InAl2NAs2 (Cm) was studied in DFT-r2SCAN, where its average distance from the N site to its 4 nearest neighbors equals 2.066 Å.